- Mn₃In₂Ga₂Al₂Te₁₂ (No. 25): r2SCAN+rVV10 volume 32.5 Å³/atom